First-principles data

When an extra B atom in amorphous MoN (in one cell, at the most stable site, with nearby atoms N 1.46, N 1.50, Mo 2.30, Mo 2.41, Mo 2.48, Mo 2.51, Mo 2.56, Mo 2.61 Å away) is calculated with r2SCAN meta-GGA (remark: a learned potential made the glass), the B net atomic charge (Bader partitioning) is 1.02 e, the estimated partial volume per B atom is 1.4 Å3 and the largest displacement magnitude among host atoms (on N) is 0.35 Å.
When the reaction Si-O + HBr → Si-Br + H-O of one molecule with one Si-O bond in organosilicate glass (SiCOH) with two methyl groups to three Si (modelled as Si27C18O45H54) (at one 1.61 Å bond picked as typical, with the attacked Si bonded to 4 O, and the leaving O to 2 Si at an angle of 145° to the bond) is calculated with r²SCAN+rVV10 (remark: the glass is a bond-switching model; rough, as the saddle's unstable mode wasn't resolved), the zero-point energy (ZPE) contribution to the transition state energy, referenced to the isolated molecule and the empty glass is 0.13 eV.
When the reaction PH3(g) → PH2* + H* (dissociative adsorption; PH2 goes to the Si atom and H to the Ge atom) at neighbouring atoms of two dimers in one row (bare Si and bare Ge) on clean Si(001)-2×1 (2.36 nm² cell) is calculated with rev-vdW-DF2//r²SCAN+rVV10 (remark: r2SCAN+rVV10 missed its lab check on barriers; a state with two lone dangling bonds may have a lower, spin-polarized form), the forward reaction barrier from the adsorbed state is 0.60 eV, the saddle-point energy relative to the separated reactants is -0.51 eV and the reverse barrier is 0.82 eV.
When oxygen vacancy near the SiO2/Si(110) interface (0.2 Å from interface 1 in a-SiO2, coordinated by 2 Si) is calculated with TASK (remark: one site in one model; shallow levels aren't counted), the stable defect charge state q from VBM to CBM of Si is 0.00 e.
When Br atom loss from gaseous FeBr(CO)2 to form Fe(CO)2 is calculated with B2GP-PLYP-D3(BJ)//ωB97X-D3(BJ) (remark: not checked against measurements; the double hybrid and the other functionals disagree; a ground state's spin is unsure; spin-contaminated), the dissociation energy at 0 K is 2.96 eV.
We ran LDA on r²SCAN+rVV10 geometries on a free-standing (0001) film of 5 cation layers cut from layered hexagonal (P63/mmc) AlN (indexed on a 3.3 × 3.3 × 4.1 Å cell, bare) (remark: not checked against measurements) and found that its surface energy γ (mean of both faces) is 1.11 J/m², its energy above the bulk wurtzite phase (P63mc) is 438.3 meV per cation, its energy of the crystal that it was cut from relative to the bulk wurtzite (P63mc) phase is 177.8 meV per cation and its magnitude of the vacuum-level offset between the two faces is 0.00 eV.
When an In atom (bonded to 5 O; 3.63 Å from the defect) at an O vacancy (charge +2; the missing O was bonded to 2 In and 1 Ga; nearest metals Ga at 1.8 Å, In at 2.5 Å, In at 2.6 Å, In at 2.9 Å and In at 3.4 Å) in amorphous In-Ga oxide (In:Ga = 2:1) is calculated with r2SCAN meta-GGA (remark: such values missed their lab check, which had only other elements; a learned potential made the glass; includes a lasting rearrangement of the glass), the ¹¹⁵In NQCC (C_Q) is 268 MHz and the η (EFG) is 0.39.
When the gas-phase reaction Mn(OAc)2 → Mn(OAc) + OAc is calculated with a collision-limit estimate on ωB97M(2)//PBE0-D3(BJ) (remark: not checked against measurements; the functionals disagree widely), the upper-limit estimate of log10(k_∞ / s⁻¹) at T = 200 °C is -31.6, the upper-limit estimate of log10(k_∞ / s⁻¹) at T = 300 °C is -22.6 and the upper-limit estimate of log10(k_∞ / s⁻¹) at T = 400 °C is -16.3.
We ran HISS on an interface-adjacent O vacancy for o-Hf0.5Zr0.5O2(100) on a-SiO2 (4.4 Å from interface 1 in a-SiO2, coordinated by 2 Si) (remark: one site in one model; a metastable level in HSE06; the same calculation in HSE06 missed its lab check) and found that its defect charge transition energy (+1/0) above the valence band edge of orthorhombic Hf0.5Zr0.5O2 is 4.99 eV.
When the gas-phase dissociative ionization e⁻ + (CH2SiH2)2 → C2H7Si2⁺ (SMILES [CH]1[SiH2]C[SiH2]1) (rearranged) + H + 2 e⁻ (parent molecule: 1,3-disilacyclobutane) is calculated with CCSD(T)//ωB97X-D3(BJ) (remark: not checked against measurements), the thermochemical reaction threshold ΔE(0 K) is 10.74 eV.
We ran r²SCAN+rVV10 on the Ta_i defect in molybdenite (molybdenum disulfide) (P6_3/mmc, #194) (remark: the spin is unsure; a lower state may be missing) and found that its unpaired electron count at charge +3 is 2, its unpaired electron count at charge +2 is 3, its unpaired electron count at charge 0 is 1, its Ta site-projected magnetic moment inside the PAW augmentation sphere, defect charge +3 is 1.12 Bohr magnetons and its Ta site-projected magnetic moment inside the PAW augmentation sphere, defect charge +2 is 1.53 Bohr magnetons.
When the gas-phase reaction SeMe2 + NH3 → SeMe(NH2) + CH4 is calculated with transition-state theory on ωB97M(2)//ωB97M-V (remark: not checked against measurements; the program warned about an electronic state; the barrier from the reactants' complex may be much higher), the log10(k_obs/s⁻¹) under pseudo-first-order conditions, 100 Pa co-reactant, 200 °C is -38.2, the log10(k_obs/s⁻¹) under pseudo-first-order conditions, 100 Pa co-reactant, 300 °C is -30.9 and the log10(k_obs/s⁻¹) under pseudo-first-order conditions, 100 Pa co-reactant, 400 °C is -25.8.
We ran rev-vdW-DF2//r²SCAN+rVV10 on the reaction O-H* + MoCp2H2 → O-MoH2(C5H5)* + CpH (MoCp2H2 = bis(cyclopentadienyl)dihydridomolybdenum) at a full inhibitor layer of acetylacetone (enol) (bound by Hacac + OH* → C5H7O2* + H2O; 3.6 per nm²), less one molecule per cell, on amorphous Al2O3 with 7.2 OH per nm² (1.11 nm² cell) (remark: not checked against measurements; one patch of a glass that a learned potential made; the slab has a lower form) and found that its E(adsorbed products) − E(separated reactants) is 2.06 eV.
When the gas-phase dissociative electron attachment e⁻ + WO2H → WO2 + H⁻ is calculated with CCSD(T)//ωB97X-D3(BJ) (remark: not checked against measurements; some of this molecule's thresholds have a large triples correction), the thermochemical reaction threshold ΔE(0 K) is 2.52 eV.
When the gas-phase ion-pair formation e⁻ + CdCl → Cd⁺ + Cl⁻ + e⁻ is calculated with CCSD(T)//ωB97X-D3(BJ) (remark: not checked against measurements), the thermochemical reaction threshold ΔE(0 K) is 7.24 eV.
When V_O in amorphous In-Ga-Zn-O (In:Ga:Zn = 5:1:6 at. ratio) (number of atoms: 162, sample index: 4) is calculated with HSE06 (relaxed in HSE06) + transition-state theory with r²SCAN prefactors (remark: a learned potential made the glass; not checked against measurements), the activation energy for defect diffusion (charge +2, 100–400 °C) is 1.32 eV and the log₁₀(D₀ / cm² s⁻¹) for charge state +2, 100–400 °C is -1.1.